{"compound": "ScTiCo2H6", "space_group": "Amm2", "method": "DFT (r2SCAN)", "total magnetic moment per atom [μ_B/atom]": 0.30}
{"compound": "Cs2CuMnF6", "space_group": "P4_2/mnm", "method": "r2SCAN+U", "computed minimum direct band gap [eV]": 0.83}
{"compound": "NiMnAl2O6", "space_group": "R-3", "method": "r2SCAN+U", "crystal density [g/cm^3]": 4.85, "signed distance to the hull of all other phases (positive above) [meV atom⁻¹]": 71}
{"compound": "RbLiBeCl4", "space_group": "I222", "method": "DFT-PBE", "total magnetic moment per atom [μ_B/atom]": 0.00}
{"compound": "CaCuSn", "space_group": "P6_3/mmc", "method": "DFT-PBE", "enthalpy of formation [eV/atom]": -0.41}
{"compound": "Ba3BeO3Te", "space_group": "R-3c", "method": "DFT-PBE", "computed energy gap [eV]": 2.39}
{"compound": "La2IrI2", "space_group": "R-3m", "method": "DFT-PBE", "V/N [Å3/atom]": 38.1}
{"compound": "CsAgCl2", "space_group": "I4/mcm", "method": "DFT (r2SCAN)", "enthalpy of formation [eV/atom]": -1.45}
{"compound": "ordered In0.2Al0.8Sb", "space_group": "I-4", "method": "DFT (r2SCAN)", "enthalpy of formation [eV/atom]": -0.27}
{"compound": "BaMn2Sb2", "space_group": "I4/mmm", "method": "DFT (r2SCAN)", "total magnetic moment per atom [μ_B/atom]": 0.00}
{"compound": "NiFeN", "space_group": "P4/mmm", "method": "DFT (r2SCAN)", "bulk modulus [GPa]": 199}
{"compound": "NaEuZnO3", "space_group": "P6_3mc", "method": "DFT (r2SCAN)", "remark": "the magnetic order is undecided", "total magnetic moment per atom [μ_B/atom]": 1.00}
{"compound": "SrPdIn", "space_group": "Pnma", "method": "r2SCAN+rVV10", "crystal density [g/cm^3]": 6.99, "signed distance to the hull of all other phases (positive above) [meV atom⁻¹]": -16, "atomization energy per atom [eV/atom]": 3.73, "DOS at E_F [per eV per atom]": 0.47}
{"compound": "CsCdAlSe3", "space_group": "C2221", "method": "hybrid DFT (HSE06)", "computed energy gap [eV]": 3.14}
{"compound": "TlPt2Se3", "space_group": "P-3m1", "method": "r2SCAN+rVV10", "bulk modulus [GPa]": 42}
{"compound": "VP2S6", "space_group": "Fdd2", "method": "r2SCAN+rVV10", "enthalpy of formation [eV/atom]": -0.47}
{"compound": "NASICON-type Li3Fe2(PO4)3", "method": "r2SCAN+U", "maximum atomic magnetic moment μ_max [Bohr magnetons]": 4.06, "magnetization [T]": 0.00, "E(lowest non-FM order) − E(FM) [meV per magnetic atom]": -12}
{"compound": "Fr3SnBr5", "space_group": "P63/mcm", "method": "r2SCAN+rVV10", "total magnetic moment per atom [μ_B/atom]": 0.00}
{"compound": "Fe2PdO6", "space_group": "P312", "method": "r2SCAN+U", "computed minimum direct band gap [eV]": 0.65}
{"compound": "o-TbMnO3", "method": "hybrid DFT (HSE06)", "remark": "4f levels left out", "HSE06 band gap reduction on ferromagnetic spin alignment [eV]": 0.79, "HSE06 band gap in the ferromagnetic state [eV]": 1.89}
{"compound": "NaFe11O16", "space_group": "P2/m", "method": "r2SCAN+U", "remark": "the magnetic order is undecided", "maximum atomic magnetic moment μ_max [Bohr magnetons]": 3.96, "magnetization [T]": 0.50, "absolute DOS spin polarization at E_F [%]": 100, "E(lowest non-FM order) − E(FM) [meV per magnetic atom]": -218}
{"compound": "Ba2YGaTe5", "space_group": "Cmc2_1", "method": "DFT-PBE", "total magnetic moment per atom [μ_B/atom]": 0.00}
{"compound": "Rb5AuP2", "space_group": "R-3m", "method": "r2SCAN+rVV10", "V/N [Å3/atom]": 32.8}
{"compound": "CaMgPt", "space_group": "Pnma", "method": "DFT (r2SCAN)", "total magnetic moment per atom [μ_B/atom]": 0.00}